## Cu-for-Al substitution at the coincidence-site-lattice interface of RuAl(110) with O-terminated α-quartz SiO2(0001), one impurity atom per 1.26 nm², near-coincidence match of 10:6 surface cells, in-plane rotation 0°, misfit accommodated by straining SiO2 1.1% and -1%
DFT (PBEsol) results
remark: not checked against measurements; an idealized interface, with no sites tried inside the SiO2; the partner has distorted; the interface was relaxed in a higher electronic state
minimum segregation energy over all sites, relative to a substitutional site in bulk RuAl (negative if bound): -0.55 eV